DFT results

crystal & space group & functional & compression modulus [GPa] \\
\hline
RuRhAl₂ & Fm3̄m, #225 & GGA-PBEsol & 218 \\
ordered CdS₀.₅Te₀.₅ & P3m1, #156 & PET-OMAD-S (machine-learned potential) & 47 \\